compound	symmetry	method	result
KIr2O6	P-31m	DFT-r2SCAN	sizes of spin moments (with spin-orbit coupling, Ir) 0.17 μB
Tl4Sc3US8	R-3m	DFT-r2SCAN	sizes of spin moments (with spin-orbit coupling, U) 2.15 μB
monoclinic ReKBr6	C2/c	r2SCAN+rVV10	sizes of spin moments (with spin-orbit coupling, Re) 1.36 μB; net spin moment (with spin-orbit coupling) 1.94 μB per formula unit
cubic Fe2HfSc	Fm-3m	DFT-r2SCAN	sizes of spin moments (with spin-orbit coupling, Fe) 2.00 μB
trigonal RuFr2F6	P-3m1	DFT-r2SCAN	sizes of spin moments (with spin-orbit coupling, Ru) 1.18 μB
orthorhombic UPb2Se4	Pbam	r2SCAN+rVV10	sizes of spin moments (with spin-orbit coupling, U) 1.88 μB; net spin moment (with spin-orbit coupling) 1.90 μB per formula unit
monoclinic Pu2AcTl3Se6	C2/m	r2SCAN+rVV10	sizes of spin moments (with spin-orbit coupling, Pu) 4.64 μB
tetragonal AuFeLa2C	P4/mmm	DFT-r2SCAN	sizes of spin moments (with spin-orbit coupling, Fe) 2.11 μB
trigonal NpLiNaBr6	P-31c	r2SCAN+U	sizes of spin moments (with spin-orbit coupling, Np) 2.84 μB; net spin moment (with spin-orbit coupling) 2.88 μB per formula unit
rhombohedral EuLaTe2	R-3m	r2SCAN+rVV10	sizes of spin moments (with spin-orbit coupling, Eu) 6.85 μB
cubic NpBaF6	Fm-3m	DFT-r2SCAN	sizes of spin moments (with spin-orbit coupling, Np) 2.45 μB; net spin moment (with spin-orbit coupling) 2.88 μB per formula unit
monoclinic WMg2AgO6	P2_1/c	DFT-r2SCAN	sizes of spin moments (with spin-orbit coupling, Ag) 0.37 μB
tetragonal PaPoO	P4/nmm	r2SCAN+rVV10	sizes of spin moments (with spin-orbit coupling, Pa) 0.66 μB; net spin moment (with spin-orbit coupling) 0.87 μB per formula unit
orthorhombic NpBr2Cl2	Cmmm	r2SCAN+rVV10	sizes of spin moments (with spin-orbit coupling, Np) 2.79 μB
monoclinic RuAmSr2O6	P2_1/c	DFT-r2SCAN	sizes of spin moments (with spin-orbit coupling, Am) 4.54 μB; sizes of spin moments (with spin-orbit coupling, Ru) 1.21 μB; net spin moment (with spin-orbit coupling) 2.84 μB per formula unit
trigonal NpAgLiBr6	P-31c	r2SCAN+U	sizes of spin moments (with spin-orbit coupling, Np) 2.85 μB; net spin moment (with spin-orbit coupling) 2.88 μB per formula unit